First-principles data

PBEsol ΔSCF on r2SCAN+rVV10 geometries gives a surface Ta atom (bonded to 6 N; 1.2 Å below the surface's top heavy atom; one of 12 alike) of θ-TaN(0001), with a full layer of NH in the places of the next N (remark: its lab check passed, but had no case like this; an idealized termination; the slab is probably too thin, so it may be 0.4 eV off; its calibration, in a metal, may not carry over) a Ta 4f7/2 BE (vs. E<sub>F</sub>, one-point calibration to experiment) of 22.14 eV.
ωB97M-V//ωB97X-D3(BJ) predicts that the dissociation of BF<sub>2</sub>Cl into BFCl and F in the gas phase (remark: not checked against measurements) has a D_0 of 7.28 eV.
r2SCAN+rVV10//rev-vdW-DF2 predicts that CF3C(O)CC(CF3)O adsorbed on Ir(111) (remark: the same calculation in rev-vdW-DF2 missed its lab check) has a ΔE<sub>f</sub> [H<sub>2</sub>O(g)/CH<sub>4</sub>(g)/HF(g)/H<sub>2</sub>(g) reference] of 9.33 eV.
r2SCAN+rVV10 gives a C atom (in CH3; bonded to 3 H, and to Si of the surface) of reacted GaMe3 (split into C2H6Ga (on O) and CH3 (on Si)) on dehydrated amorphous SiO<sub>2</sub> with strained, exposed Si sites and 1.4 free OH/nm² (0.69 nm⁻² coverage) (remark: one small patch, and a learned potential made the glass; the surface is metastable, as it has a lower form; other products may be lower) a r(C-H) of 1.09 Å, a C–Si bond length to the surface of 1.84 Å and a height above the topmost non-hydrogen atom of the adsorbate-free surface of 0.1 Å.
rev-vdW-DF2 gives a 4-atom Pt cluster on monolayer WS2 (lowest form found, unreacted with the surface) (remark: the same calculation in r2SCAN+rVV10 missed its lab check; the program warned about an electronic state) an E<sub>bind</sub> per atom, free-atom reference (positive = stable) of 3.86 eV.
scalar-relativistic r2SCAN predicts that an isolated neutral Br–Tc atom pair (lowest-energy state found, μ > 0 for Tc(δ+) polarity) has a μ(R = 0.3 Å) of 0.26 D, a μ(R = 0.35 Å) of -2.22 D, a μ(R = 0.4 Å) of -1.51 D, a μ(R = 0.45 Å) of 1.94 D, a μ(R = 0.5 Å) of -0.96 D and a μ(R = 0.6 Å) of -2.10 D.
RPBE//rev-vdW-DF2 predicts that cyclo[C(CH(CH<sub>3</sub>)<sub>2</sub>)CH(O)CHC(CH<sub>3</sub>)CHCH]/Ru(0001) adsorption system (remark: the same calculation in rev-vdW-DF2 missed its lab check) has a formation energy relative to CH<sub>4</sub>(g), H<sub>2</sub>O(g) and H<sub>2</sub>(g) of 11.11 eV.
r2SCAN+rVV10 predicts that H<sub>2</sub>S adsorbed on bare Ge(111), with adatoms and rest atoms (2×2) (coverage 0.60 per nm², reacted: split into SH (on Ge) and H (on Ge), 1 S-H bond opened) (remark: this method missed its lab check; other products may be lower) has a reaction energy for chemisorption from the gas, with reaction at the surface (negative = exothermic) of -1.80 eV.
rev-vdW-DF2 predicts that the reaction SiF2I2* → SiFI2* + F* on Si-terminated PtSi(011) (axes b < a < c) (remark: this method missed its lab check; a lower path, on which other bonds change too, may exist; further bonds break past the saddle) has a barrier height from the adsorbed reactant to the transition state of 0.64 eV and a transition-state energy relative to the gas-phase reactant of 0.16 eV.
HSE06 predicts that Mo-substitutional Ge in freestanding ML 2H-MoS<sub>2</sub> (remark: the spin is unsure; such sites, shapes and spins missed their lab check) has a N_↑ − N_↓ (q = +1) of 3 μ_B and a N_↑ − N_↓ (q = 0) of 2 μ_B.
ωB97M-V//ωB97X-D3(BJ) predicts that gaseous TaCl3(NEtMe) (name: trichloro(ethylmethylamido)tantalum) has a Ta(5d) character of the hole left by vertical ionisation of 71 %, a Cl(3p) character of the hole left by vertical ionisation of 17 %, a Ta(6s) character of the hole left by vertical ionisation of 4 %, a share of the vertical-ionization hole orbital not accounted for by the isolated atoms' occupied shells of 5 % and a r.m.s. radius of the orbital that loses an electron on vertical ionisation of 1.6 Å.
ωB97M-V//PBE0-D3(BJ) predicts that the gas-phase reaction V(NMe2)4 + H2O → V(NMe2)3(OH) + HNMe2 (remark: not checked against measurements; the barrier from the reactants' complex may be much higher) has a one-step activation enthalpy at 298 K relative to the separated reactants of 17.0 kJ mol⁻¹, an apparent Gibbs free energy barrier of the single step at 298 K and 1 bar, relative to infinitely separated reactants of 62 kJ mol⁻¹, an apparent Gibbs free energy barrier of the single step at 500 K and 1 bar, relative to infinitely separated reactants of 92 kJ mol⁻¹ and an apparent Gibbs free energy barrier of the single step at 700 K and 1 bar, relative to infinitely separated reactants of 122 kJ mol⁻¹.
HSE06 (partly with r2SCAN force constants) + T-matrix predicts that Cd on Si's site in 4H-SiC (P63mc) (4H polytype, hexagonal (h) Si site, charge -2) (remark: not checked against measurements; the defect's scattering is probably a little low; a weak resonance can come from the cell's size; from a small supercell, whose images affect the defect strongly) has a frequency of resonant phonon scattering of 4.1 THz.
DD-RSH-CAM predicts that an Ag-on-Ge substitution in zincblende GeSi has a shortest Ag–Si bond length, q = -2 of 2.35 Å and an Ag displacement from the ideal lattice site, charge state -2 of 0.02 Å.
r2SCAN predicts that In-site-doped In<sub>2</sub>O<sub>3</sub> (Ia-3) with [Lu]/([Lu] + [In]) = 3.12% (9.5×10²⁰ cm⁻³) (periodic array of neutral dopants, site beside 6 O, at the undoped r2SCAN lattice, site symmetry 2) (remark: not checked against measurements; another form is close in energy, and other methods may prefer it) has a ratio of linear lattice strain to dopant concentration, ε/N of 0.44 Å³ and a computed band gap change due to dopant-induced lattice strain alone of -0.007 eV.
LC-ωPBE-D3(BJ)/SMD//B3LYP-D4 predicts that the aqueous oxidation of the Si-H bond of Si(SiH3)3-H (a cluster model of silicon) by H2O2 with H3O⁺ (3 more explicit waters, c(etchant) = 1 mol/L, etchant preassembled, oxidation in one step) (remark: this method missed its lab check) has a relative Gibbs energy of the pre-reactive complex (25 °C, separated reactants as zero) of 19.2 kJ mol⁻¹, a Gibbs energy barrier at 25 °C measured from the free reactants (Si-H and O-O bond scission, Si-O and H-O bond formation, transfer of 2 H) of 160.8 kJ mol⁻¹ and a relative Gibbs energy of the post-reaction complex (25 °C, separated reactants as zero) of -386.4 kJ mol⁻¹.
r2SCAN+rVV10 on rescaled r2SCAN geometries gives an O interstitial in HfN (Fm-3m) (in 1 bar H<sub>2</sub>O + 1 bar H<sub>2</sub>, provided no compound precipitates) (remark: not checked against measurements) a common logarithm of the equilibrium O-to-host atom ratio in solid solution at 100 °C of -22.3, a common logarithm of the equilibrium O-to-host atom ratio in solid solution at 400 °C of -13.5 and a common logarithm of the equilibrium O-to-host atom ratio in solid solution at 800 °C of -9.3.
r2SCAN gives Pd on Zr's site in monoclinic ZrO2 (P21/c) (charge -2, atom: Zr with 7 O at 1.96 to 2.30 Å, 4.1 Å from the defect) a Zr Bader charge q (ground state) of 2.63 e and a Zr Bader charge variation ΔQ with respect to the perfect lattice of -0.03 e.
RPBE-D3//r2SCAN+rVV10 predicts that adsorbed SF<sub>4</sub> on a fluorinated monoclinic HfO<sub>2</sub> (-111) surface carrying 18.3 F atoms per nm² (not dissociated, surface concentration 0.76E14 cm-2) (remark: not checked against measurements; partly dissociated, with a bond stretched by over 18%; the surface is metastable, as it has a lower form; at best metastable, as a reacted form is lower in r2SCAN+rVV10; a bond of the surface opens) has a binding energy to the surface (negative if bound) of -0.39 eV.
DD-RSH-CAM gives an Y-on-Li substitution in ferroelectric LiTaO<sub>3</sub> (remark: a further charge may be stable) a most positive stable charge state of 2 e and a lowest stable charge state of 0.00 e.
r2SCAN+rVV10 gives the reaction O-AlMe(OiPr)* → O-AlHMe* + Me2C=O (β-hydride elimination; following O-H* + AlMe2(OiPr) → O-AlMe(OiPr)* + CH4; the grafted Al is bonded to one O and one OH of the surface) on α-phase Al<sub>2</sub>O<sub>3</sub>(0001) surface after hydroxylation, with an areal density of bridging OH of 15.3 nm⁻² (surface cell area 1.37 nm²) a QTAIM (Bader) charge of the reacting Al atom at the transition state of 2.50 e, a QTAIM (Bader) charge of the reacting C atom at the transition state of 0.97 e, a QTAIM (Bader) charge of the reacting O atom at the transition state of -1.31 e and a QTAIM (Bader) charge of the reacting H atom at the transition state of -0.67 e.
optB88-vdW//rev-vdW-DF2 gives the surface step CH<sub>2</sub>CO* + O* → CHCO* + OH* on the (110) face of tungsten (remark: not checked against measurements) a Δ<sub>r</sub>E for separately adsorbed species of 0.68 eV.
HSE06 gives an Au-on-Hf substitution in HfZrO<sub>4</sub> (Pc) (ordered alloy, lowest-energy configuration for each charge state) (remark: not checked against measurements) a trap level E<sub>t</sub> − E<sub>v</sub> (-1/0) of 1.48 eV, a pressure derivative of the (0/-1) level position above the valence-band maximum of -2 meV/GPa and a d[E<sub>C</sub> − ε(0/-1)]/dP of 13 meV/GPa.
r2SCAN predicts that the N-decorated bcc W(110)/fcc Cu(111) interface (7 N atoms per nm²) (bottom-to-top order, 14:18 surface-cell match, maximum strain 1.3%, 6° twist between close-packed rows of successive crystals) (remark: an idealized interface; a lower structure may exist) has a net Bader charge per unit area of the N of -9.8 e/nm².